DFT results

wurtzite InN in P63mc, Zn substituting for In, 1 in 18
functional: PBE
cell parameter a: 3.566 Å
cell length c: 5.771 Å
average distance from the dopant site to its 4 nearest neighbors: 2.088 Å
ΔV_atom/V_atom: -1.250 %

monoclinic Hf2CN in P2/m, #10, H dopant on a N site (HN) (site 1 of 2), 1 in 6
functional: r2SCAN
cell parameter a: 5.588 Å
b lattice parameter: 3.241 Å
cell length c: 7.934 Å
average distance from the dopant site to its 6 nearest neighbors: 2.340 Å
ΔV_atom/V_atom: 0.039 %